First-principles data

We ran LAK + Landauer transport on Mg in the Cu (fcc) Σ7 (111) twist grain boundary (solute in place of Cu, solute density per area 0.86 nm⁻²) (remark: the same calculation in r2SCAN missed its lab check on pure metals' clean boundaries; the solute changed the boundary's structure; may not be converged) and found that its segregation-induced change in GB specific resistance is -0.003 fΩ m², its specific resistance (resistance × area) is 0.102 fΩ m², its mean reflection coefficient for electrons is 10.2 % and its Landauer conductance per unit area is 1.002 ×10¹⁵ S/m².